First-principles data

Formula; Case; Functional; Remark; Calculated bandgap (counting any defect levels) [eV]
rock-salt ZnO doped with 75 at.% Mg (cation basis); zero stress, one Mg36Zn12O48 special quasirandom structure (SQS); HSE06 on r²SCAN+rVV10 geometries; this method missed its lab check; 4.86